DFT results

According to r2SCAN on HSE06 geometries, H in an interstitial position next to a La-for-Hf substitution in polar orthorhombic hafnia (Pca21, no. 29) (charge -1, spin 1/2, about C1 symmetry, nucleus: O with 2 Hf at 2.00 to 2.03 Å and 1 La at 2.40 Å, 2.47 Å from the atom with the most spin) (remark: this charge is never the stable one; the electron may be partly the host's own; in a test radical the isotropic part was over 25% off the all-electron value) has a ¹⁷O A_iso of -11.2 MHz and a uniaxial hyperfine constant b of the oxygen-17 nucleus (A∥ = a + 2b) of -6.05 MHz.
According to DD-PBE0 on HSE06 geometries, a Ti-for-Hf substitution next to a N-for-O substitution in HZO (HfZrO4) (Pc, no. 7) (polar orthorhombic phase, Hf and Zr in alternate (001) planes, charge 0, spin 1/2, on the O site with 2 Hf and 1 Zr at a mean 2.11 Å, about C1 symmetry, nucleus: O with 2 Zr at 2.03 to 2.15 Å and 1 Hf at 2.14 Å, 2.88 Å from the atom with the most spin) (remark: this charge is never the stable one) has a ¹⁷O A_iso of -6.65 MHz, a uniaxial hyperfine constant b of the oxygen-17 nucleus (A∥ = a + 2b) of -3.13 MHz, a ¹⁷O nuclear quadrupole coupling e²Qq/h of 1.84 MHz and a Voronoi atomic spin population ρ of 0.017 electrons.
At the r2SCAN on HSE06 geometries level, an O self-interstitial next to an Y-for-Al substitution in α-aluminum oxide (charge -1, spin 1/2, about C1 symmetry, nucleus: O with 4 Al at 1.85 to 1.98 Å, 2.23 Å from the atom with the most spin) (remark: this charge is never the stable one; in a test radical the isotropic part was over 25% off the all-electron value) shows a ¹⁷O A_iso of -24.8 MHz and a uniaxial hyperfine constant b of the oxygen-17 nucleus (A∥ = a + 2b) of -6.78 MHz.
According to PBEsol on HSE06 geometries, H in an interstitial position next to a N-for-O substitution in α-quartz germania (P3121, no. 152) (charge +1, spin 1/2, about C1 symmetry, nucleus: O with 2 Ge at 1.74 to 1.75 Å, 3.16 Å from the atom with the most spin) has a ¹⁷O A_iso of -0.92 MHz, a uniaxial hyperfine constant b of the oxygen-17 nucleus (A∥ = a + 2b) of -4.19 MHz, a ¹⁷O nuclear quadrupole coupling e²Qq/h of -7.02 MHz and a Voronoi atomic spin population ρ of 0.025 electrons.
At the r2SCAN on HSE06 geometries level, a Sr-for-Zr substitution next to a C-for-O substitution in m-zirconium dioxide (charge +1, spin 1/2, on the O site with 3 Zr at a mean 2.09 Å, about C1 symmetry, nucleus: O with 4 Zr at 2.13 to 2.28 Å, 3.09 Å from the atom with the most spin) (remark: this charge is never the stable one; in a test radical the isotropic part was over 25% off the all-electron value) shows a ¹⁷O A_iso of -7.51 MHz and a uniaxial hyperfine constant b of the oxygen-17 nucleus (A∥ = a + 2b) of -4.55 MHz.
At the r2SCAN on HSE06 geometries level, a Si-on-Hf antisite defect next to a B-for-Si substitution in hafnon (hafnium silicate) (charge 0, spin 1/2, about C1 symmetry, nucleus: O with 2 Si at 1.67 to 1.86 Å and 1 Hf at 2.24 Å, 2.48 Å from the atom with the most spin) (remark: a lower, rearranged state exists; in a test radical the isotropic part was over 25% off the all-electron value) shows a ¹⁷O A_iso of -14.6 MHz and a uniaxial hyperfine constant b of the oxygen-17 nucleus (A∥ = a + 2b) of -7.60 MHz.
At the r2SCAN on HSE06 geometries level, a Zn-for-Ga substitution next to a N-for-O substitution in beta-gallium(III) oxide (charge +2, spin 1, on the Ga site with 4 O at a mean 1.84 Å and the O site with 3 Ga at a mean 1.91 Å, about C1 symmetry, nucleus: O with 2 Ga at 1.81 to 1.89 Å and 1 Zn at 1.86 Å, 2.96 Å from the atom with the most spin) (remark: the ground state is unsure; in a test radical the isotropic part was over 25% off the all-electron value) shows a ¹⁷O A_iso of -5.73 MHz and a uniaxial hyperfine constant b of the oxygen-17 nucleus (A∥ = a + 2b) of -2.66 MHz.
According to DD-PBE0 on HSE06 geometries, a Tc-for-Ti substitution in rutile titanium dioxide (P42/mnm, no. 136) (charge +2, spin 1/2, about C2 symmetry, nucleus: O with 3 Ti at 1.87 to 2.00 Å, 4.6 Å from the atom with the most spin, mean of 4 alike) has a ¹⁷O A_iso of -0.98 MHz, a uniaxial hyperfine constant b of the oxygen-17 nucleus (A∥ = a + 2b) of -0.43 MHz, a ¹⁷O nuclear quadrupole coupling e²Qq/h of 1.46 MHz and a Voronoi atomic spin population ρ of 0.002 electrons.
According to r2SCAN on HSE06 geometries, a Ti-for-Mg substitution next to a Sc-for-Mg substitution in rock salt magnesium oxide (charge +1, spin 1, about C2v symmetry, nucleus: O with 1 Sc at 2.13 Å and 5 Mg at 2.13 Å, 4.65 Å from the atom with the most spin, mean of 2 alike) (remark: in a test radical the isotropic part was over 25% off the all-electron value) has a ¹⁷O A_iso of -0.36 MHz and a uniaxial hyperfine constant b of the oxygen-17 nucleus (A∥ = a + 2b) of -0.39 MHz.
At the DD-PBE0 on HSE06 geometries level, a Zr-for-Y substitution next to a Hf-for-Y substitution in cubic yttria (charge +1, spin 1/2, on the Y site with 6 O at a mean 2.28 Å and the Y site with 6 O at a mean 2.28 Å, about C1 symmetry, nucleus: O with 1 Zr at 2.26 Å and 3 Y at 2.28 to 2.36 Å, 2.26 Å from the atom with the most spin) shows a ¹⁷O A_iso of -13.0 MHz, a uniaxial hyperfine constant b of the oxygen-17 nucleus (A∥ = a + 2b) of -1.49 MHz, a ¹⁷O nuclear quadrupole coupling e²Qq/h of -1.63 MHz and a Voronoi atomic spin population ρ of 0.013 electrons.